According to rev-vdW-DF2, the band of the Hf-H stretch of HfH bonded to four O (one mode per cell) at the reacting site after the step O-Hf(OMe)3* → O-HfH(OMe)2* + H2C=O (earlier: Hf(OMe)4 monomer binds at O-H and loses OMe as MeOH) on α-cristobalite SiO2(101) with 4.9 single silanols per nm² (1.6 nm² cell) (remark: not checked against measurements; the product may have lower forms) has an infrared intensity (per cell, field normal to the surface) of 160 km/mol.